DFT results

Compound  Symmetry  Method  V/N [Å³ per atom]
Sr2CrMoO6  C2/m  r2SCAN+U  12